Computed values

SrAg2SbAs (P4/nmm), (100) surface, 6.9 Å film / MS1 (remark: doubtful) / electronic density of states near the Fermi level (within about 0.2 eV) 0.490 states/eV per atom
Ni2Sn3 (0001) (P6_3/mmc, #194), 18.5 Å thick / TASK / electronic density of states near the Fermi level (within about 0.2 eV) 0.409 states/eV per atom
V2In (100) (I4/mmm, #139), 7.9 Å thick / LDA / electronic density of states near the Fermi level (within about 0.2 eV) 1.239 states/eV per atom
Zr6PdIn (100) (I4/mmm, #139), 6.6 Å thick / WC / electronic density of states near the Fermi level (within about 0.2 eV) 1.607 states/eV per atom
CaNi2P4 (Fddd), (100) surface, 5.1 Å film / LDA / electronic density of states near the Fermi level (within about 0.2 eV) 0.531 states/eV per atom
Co2Cu2Al (I4/mmm, #139) / LDA / electronic density of states near the Fermi level (within about 0.2 eV) 1.124 states/eV per atom / DOS spin polarization near EF -57.65 % / largest local spin magnetic moment μ_spin 0.539 μB
YRh2B2C (I4/mmm), (100) surface, 7.5 Å film / r²SCAN / electronic density of states near the Fermi level (within about 0.2 eV) 0.296 states/eV per atom
Ta2WC3 (001) (I4/mmm, #139), 13.2 Å thick / HSE03 / electronic density of states near the Fermi level (within about 0.2 eV) 0.345 states/eV per atom
Ta4Mn (I4/m), (110) surface, 5.1 Å film / r²SCAN / electronic density of states near the Fermi level (within about 0.2 eV) 1.069 states/eV per atom
TiNb2Ru3 (P4/mmm), (110) surface, 8.6 Å film / HSE06 / electronic density of states near the Fermi level (within about 0.2 eV) 0.519 states/eV per atom
BaAl2Sn2 (P4/nmm) / HSE06 (remark: doubtful) / electronic density of states near the Fermi level (within about 0.2 eV) 0.337 states/eV per atom
TiTa2Ru4Al (110) (P4/mmm, #123), 10.9 Å thick / HSE06 / electronic density of states near the Fermi level (within about 0.2 eV) 0.335 states/eV per atom